DFT results

When a vacant titanium site (Va_Ti) in LiNbO3-type TiMgO3 (in the growth that favours it most) is calculated with r2SCAN with HSE06 band edges (remark: further charges may be stable), the energy of defect formation with the Fermi level at the gap centre is 4.34 eV.
When O vacancy in Sr5Ga6O14 [P21/c] (site 4e at 0.1 0.18 0.84, in the growth that favours it most) is calculated with r2SCAN with HSE06 band edges (remark: further charges may be stable), the energy of defect formation with the Fermi level at the gap centre is 0.46 eV.